Ga dangling bond (backed by three N) with Zn in place of the Ga near the interface of Al2O3 on Al0.25Ga0.75N(0001), 0.8 Å into the Al0.25Ga0.75N from interface 1, the Ga face, (0001), of Al0.25Ga0.75N against Al2O3 / HISS (remark: one site in one model; shallow levels aren't counted) / defect charge q stable over the whole Al0.25Ga0.75N bandgap: 0.00 e